Simulation summary

Task: estimate the r2SCAN result for CrThN2 in Pmmn.
Answer: bulk elastic modulus 188 GPa